Task: estimate the DFT (PBEsol) result for O6SnSr2Ti (#87) (biaxially strained by -1.5% in the (100) plane).
Answer: ε_s 29

Task: estimate the DFT (PBE) result for Al2LuO6Sc (#164).
Answer: ε_s 17

Q: What does DFT (PBEsol) give for wurtzite CdS (P63mc) (+1% uniaxial strain along [11-20]) (remark: doubtful)?
A: The ε_s is 10.
As measured, unstrained CdS (P63mc) has a static permittivity of 9.3.

Q: What does PBE+D3(BJ) give for SbNbC2 (R3m) (remark: doubtful)?
A: The ε_s is 19.

Task: estimate the DFT (PBE) result for Al3InAs4 (P-43m) (-0.5% uniaxial strain along [110]) (remark: doubtful).
Answer: ε_s 13

Task: estimate the DFT (LDA) result for AlO3Y (#156).
Answer: ε_s 14
Experimentally, AlO3Y (Pnma) has a static permittivity of 16 (298 K).

Q: What does DFT (PBEsol) give for AlGaIn2O6 (#187) (+1.5% [0001] uniaxial strain)?
A: The ε_s is 12.

Q: What does DFT (PBEsol) give for SrCl2 (P42/mnm)?
A: The ε_s is 7.
Measurements on SrCl2 (Fm-3m) find a static permittivity of 9.2 (at 3.75 MHz).

Task: estimate the DFT (PBEsol) result for HgK4P2 (#166) (remark: doubtful).
Answer: ε_s 8

Q: What does DFT (PBE) give for Cl2Mg (#136) (biaxially strained by +2% in the (001) plane) (remark: doubtful)?
A: The ε_s is 11.

Q: What does DFT (PBEsol) give for Mg2SSe (#115) (under uniaxial strain of +1.6% in the [001] direction, other dimensions fixed)?
A: The ε_s is 7.

Q: What does DFT (PBEsol) give for MgO2Zn (#123) (biaxially strained by +1.5% in the (001) plane)?
A: The ε_s is 19.

Task: estimate the DFT (PBEsol) result for NbO4Y (#13) (biaxially strained by -2% in the (010) plane).
Answer: ε_s 16

Q: What does DFT (PBE) give for cristobalite-type AsBO4?
A: The ε_s is 6.

Q: What does DFT (PBEsol) give for NaCl-type BaS?
A: The ε_s is 14.
In experiments on BaS (Fm-3m), the static permittivity is 11.3.

Q: What does DFT (PBEsol) give for Ni3Rb2S4 (#69) (-0.75% [010] uniaxial strain) (remark: doubtful)?
A: The ε_s is 10.